initially bare a-InGaZnO4 with 6.0 HBr adsorbed per nm², removal of one surface atom as InBr3(g), 1.16 nm² cell by rev-vdW-DF2//r2SCAN+rVV10 (remark: not checked against measurements; a rebuilt layer, which a real surface needn't reach; an upper bound; one patch of a glass that a learned potential made) → E_rem, lowest value among the sites found, any ligands sourced from the surface 3.98 eV
HfO2(-111) (monoclinic, hydroxylated, terminal OH 2.3/nm², bridging OH 2.3/nm²), band of the bend of OH bonded to Hf (one mode per cell) at the reacting site before the step O-H* + Ru(EtCp)(dmpd) → O-Ru(EtCp)* + Hdmpd (dmpd = 2,4-dimethylpentadienyl), 1.3 nm² cell by r2SCAN+rVV10 (remark: not checked against measurements) → IR band intensity per simulation cell (electric field along the surface normal) 27 km/mol
Q³ α-cristobalite SiO2(101) surface (4.9 SiOH nm⁻²), band of the O-H stretch of OH bonded to Hf and Si (one mode per cell) at the reacting site before the step O-Hf(OMe)3* + H2O → O-Hf(OH)(OMe)2* + MeOH (earlier: Hf(OMe)4 monomer binds at O-H and loses OMe as MeOH), 1.6 nm² cell by rev-vdW-DF2 (remark: not checked against measurements) → IR band intensity per simulation cell (electric field along the surface normal) 13 km/mol
a free-standing (100) film of 6 cation layers cut from polar orthorhombic (Pca21) ZrO2, polar axis c, 1×2 cell, bare, doped with 1 Ba for Zr and 1 O vacancy per 51 Å² cell, dopants in the middle layers by r2SCAN+rVV10 (remark: not checked against measurements) → mean change on doping in the bond vectors of cation layer 1, counted from the surface, mean of both faces 0.09 Å, mean change on doping in the bond vectors of cation layer 2, counted from the surface, mean of both faces 0.17 Å, mean change on doping in the bond vectors of cation layer 3, counted from the surface, mean of both faces 0.30 Å
cubic CaF2, Ir dopant on a Ca site (IrCa) by r²SCAN (remark: this charge state isn't settled) → shortest Ir–Ca separation, defect charge -5 2.62 Å, displacement of Ir from the lattice site in charge state -5 1.26 Å
hexagonal La2O3 (P-3m1), Y on La's site, charge -1, spin 1/2, about Cs symmetry, nucleus: La with 7 O at 2.32 to 2.75 Å, 3.87 Å from the atom with the most spin by HSE (remark: the defect's images may have set the spin's place) → Voronoi spin population of the atom 0.006 electrons, d-orbital spin population in the atom's PAW sphere 0.003 electrons, f-projected spin magnetization within the atom's PAW sphere 0.002 electrons
β-Ga2O3, Ca dopant on a Ga site paired with interstitial Li (Ca_Ga–Li_i), charge +1, spin 1/2, on the Ga site with 6 O at a mean 2.00 Å, about C1 symmetry, nucleus: Ca with 6 O at 2.14 to 2.31 Å, part of the defect, 2.31 Å from the atom with the most spin by HSE (remark: the isotropic part lacks core polarization) → isotropic ⁴³Ca hyperfine coupling a 2.08 MHz, anisotropic ⁴³Ca hyperfine constant b (A∥ = a + 2b) -0.51 MHz
amorphous gallium-zinc oxide (1:1 Ga:Zn), O atom (bonded to 2 Ga and 1 Zn; 2.87 Å from the defect) at interstitial H (charge +1; as a hydroxyl; nearest metals Ga at 2.4 Å, Zn at 2.4 Å, Ga at 3.0 Å, Zn at 3.1 Å and Zn at 3.5 Å) by HSE06 on r2SCAN geometries (remark: such values missed their lab check; a learned potential made the glass) → C_Q(¹⁷O) 5.46 MHz
(110) surface of RuAl with 1.0 terrace Cl per nm², etch step *RuCl2 + *Cl → RuCl3(g) (the Ru is an adatom, and takes Cl from the terrace), 1.00 nm² cell by RPBE//r2SCAN+rVV10 (remark: not checked against measurements; its electronic state is in doubt; r2SCAN+rVV10's magnetism here may be an artefact; the open-shell product is less sure) → energy change of reaction through to fully separated products 3.66 eV, ΔE_des of the gaseous product 3.17 eV, desorption energy of the gas-phase product from its most stable adsorbed configuration found 3.12 eV
tetragonal P42/nmc Hf0.25Zr0.75O2 with Al substituting 12.5% of the cation sites and charge-compensating vacancies on 3.12% of the O sites, stress-free, one quasi-random Zr21Hf7Al4O62 cell by GGA-PBEsol (remark: the same calculation in r2SCAN+rVV10 missed its lab check; the tetragonal cell is distorted, and is tetragonal only on average) → mean static relative permittivity at constant strain 27.1, minimum principal value of the static relative permittivity tensor at fixed strain 22.6, intermediate principal low-frequency dielectric constant at constant strain, ionic plus electronic 27.8, largest principal static εr at constant strain 30.8
copper substituted for silicon at the (114)[1-10] symmetrical tilt grain boundary in C11b-structured WSi2, substituting for Si 0.2 Å from the boundary plane, one solute atom per 0.82 nm² by r²SCAN (remark: not checked against measurements) → bulk-to-segregation-site energy difference for the solute, substitutional in bulk WSi2 as reference (negative = exothermic segregation) -0.94 eV
Al4Sb3As (P-43m, cubic), F dopant on a Sb site (FSb), an ordered alloy by HSE (remark: spin-orbit coupling matters here, and is left out) → (2+/0) CTL above the VBM 0.33 eV, (2+/0) CTL below the CBM 1.09 eV
a Si vacancy with added H near the interface of SiO2 on Si(001) (model 2), 2.7 Å into the Si from interface 1 by HSE (remark: one site in one model) → total spin moment in charge state -1 0.00 μ_B, shortest bond length of the H atom, to Si, charge state -1 1.505 Å, IAO partial charge on H (charge state -1) -0.08 e
the reaction CNH2* → CNH* + H* on Al/Cu-terminated η2-CuAl(001) (axes b < c < a) by optB88-vdW//rev-vdW-DF2 (remark: not checked against measurements) → reaction energy with each species adsorbed separately -0.03 eV
gaseous Cr(CO)2, name: dicarbonylchromium by G0W0@ωB97X-D3(BJ)//ωB97X-D3(BJ) (remark: not checked against measurements; spin-contaminated) → EB of occupied level 13 (numbered from the HOMO, degenerate levels grouped) 16.9 eV, EB of occupied level 14 (numbered from the HOMO, degenerate levels grouped) 17.4 eV, EB of occupied level 15 (numbered from the HOMO, degenerate levels grouped) 17.8 eV, EB of occupied level 16 (numbered from the HOMO, degenerate levels grouped) 19.7 eV, EB of occupied level 17 (numbered from the HOMO, degenerate levels grouped) 32.9 eV, EB of occupied level 18 (numbered from the HOMO, degenerate levels grouped) 35.7 eV
amorphous In-Ga-Zn oxide (In:Ga:Zn = 2:1:3), O atom (bonded to 2 In and 1 Zn; 2.99 Å from the defect) at an O vacancy holding one H (charge -1; as H on metal; the missing O was bonded to 3 In; nearest metals In at 2.1 Å, In at 2.6 Å, In at 2.6 Å, Ga at 2.6 Å and Ga at 3.1 Å) by LAK on r2SCAN geometries (remark: such values missed their lab check; a learned potential made the glass; the structure isn't a minimum in HSE06; it may ionize in a larger cell; metals trap two of the electrons, and in HSE06 such forms are almost never as stable as charge +1) → C_Q(¹⁷O) 4.81 MHz
reaction Cu(hfac)2* + H* → Cu(hfac)* + Hhfac* on Cu(111), Hhfac: hexafluoroacetylacetone (enol), hfac: hexafluoroacetylacetonate by harmonic transition-state theory on r2SCAN+rVV10//rev-vdW-DF2 (remark: the same calculation in rev-vdW-DF2 missed its lab check on barriers; a lower path, on which other bonds change too, may exist; only an estimate, as no saddle converged) → log₁₀(k_−1/s⁻¹), reverse step, per site with θ = 1 for each reacting adsorbate, T = 300 °C 9.5
amorphous In-Ga oxide (In:Ga = 2:1), O atom (bonded to 3 In and 1 Ga at 1.95 to 2.22 Å), defect-free, quenched sample 7 by HSE06 on r2SCAN geometries (remark: such values missed their lab check; a learned potential made the glass) → C_Q(¹⁷O) -1.97 MHz
the reaction Ni(CH2CHCH2)(Cp)* → Ni(cyclo[CCHCHCHCH])(CH2CHCH2)* + H* on Ni-terminated δ-Ni2Si(100) (axes b < a < c) precovered with 1.9 CH2CHCH2 per nm², 1.05 nm² cell by rev-vdW-DF2 (remark: this method missed its lab check on clean surfaces' barriers; the barrier may be too high, as the path starts above the reactants' lowest state; it binds differently on the clean surface) → transition-state destabilisation relative to the clean surface, both energies referenced to the gas (positive = less stable) 1.02 eV
Ge on the Cu site at the (101)[010] symmetric tilt grain boundary in θ-CuAl2, substituting for Cu 2.0 Å from the boundary plane, one solute atom per 0.92 nm² by r²SCAN (remark: not checked against measurements; a lower structure of the clean boundary exists) → bulk-to-segregation-site energy difference for the solute, substitutional in bulk CuAl2 as reference (negative = exothermic segregation) 0.09 eV
amorphous In-Zn oxide (In:Zn = 2:1), O atom (neighbours Zn at 2.04 Å (which has 5 O), In at 2.08 Å (5 O), In at 2.14 Å (6 O), Zn at 2.22 Å (5 O)), defect-free, quenched sample 1, 1 eV broadening, energy scale calibrated to ZnO's measured peak by r2SCAN with half a core hole (remark: such values missed their lab check; a learned potential made the glass) → location of the 5th of 5 maxima in the O K-edge absorption cross-section 544.2 eV
MoH2Cp2 adsorbed on Mo(110) precovered with 1.7 (Cp) per nm², 1.75 nm² cell by r2SCAN+rVV10//rev-vdW-DF2 (remark: the same calculation in rev-vdW-DF2 missed its lab check on clean surfaces; an adsorbate's ring lies on the surface, and has nearly left its metal; an adsorbed state may be short-lived; it may split as it lands) → change in adsorption energy relative to the clean surface (positive = weaker binding) 0.42 eV
the reaction Rh(Me-amd)(CO)2* → Rh(CH3NC(CH3)NCH2)(CO)2* + H* on Rh(111), Me-amd: N,N'-dimethylacetamidinate by harmonic transition-state theory on rev-vdW-DF2 (remark: this method missed its lab check on barriers; a ligand is bound by another atom than usual) → log₁₀ of the forward rate constant kf (s⁻¹) at 200 °C 8.0, log₁₀ of the forward rate constant kf (s⁻¹) at 300 °C 9.0, log₁₀ of the forward rate constant kf (s⁻¹) at 400 °C 9.8
GaAl3P4 (P-43m, cubic), Ce dopant on an Al site (CeAl), an ordered alloy, with the pure elements as reservoirs by r2SCAN with HSE06 band edges (remark: not checked against measurements) → formation energy with the Fermi level at midgap 0.83 eV, thermodynamically stable charge state at EF = E_VBM + Eg/2 0.00 e